DFT results

Calculations on Fe₂O₆U (space group P3̄1m) with r2SCAN+U yield an elastic shear modulus of 81 GPa and an elastic modulus of 214 GPa.